PBEsol predicts that Cd_In in MgIn2TiN4 [#187] (substitution level 1/8) has a unit-cell edge length a of 3.524 Å, a c-axis length of 9.843 Å, a mean dopant–neighbour distance over the 4 closest atoms of 2.217 Å and an atomic volume change ΔΩ/Ω_0 of 0.390 %.